{"compound": "Sb4SeS3I4", "space_group": "Pm", "method": "PBEsol", "remark": "doubtful: the cell and its end members may not have kept one structure", "energy of mixing from SbSI and SbSeI in the P21/m structure [meV/atom]": 0.961}
{"compound": "Sb4Se3SI4", "space_group": "Pm", "method": "RPBE", "remark": "doubtful: it includes the strain energy of another functional's geometry", "energy of mixing from SbSI and SbSeI in the P21/m structure [meV/atom]": 1.284}